{"formula": "TlGeVTe3", "sg": "P21/m", "xc": "r2SCAN+rVV10", "resistivity–mean free path product along the worst axis [×10⁻¹⁶ Ω m²]": 960, "spin polarization of the current [%]": 82}
{"formula": "Fr2Tl3Sb", "sg": "C2/c", "xc": "r2SCAN", "Tl-6s N(E_F) per eV per Tl atom": 0.027, "Tl-6p N(E_F) per eV per Tl atom": 0.42, "Sb-5s N(E_F) per eV per Sb atom": 0.012, "Sb-5p N(E_F) per eV per Sb atom": 0.63}